According to r²SCAN+rVV10, NiAuSn2 (space group No. 59) has a formation enthalpy of -0.14 eV per atom.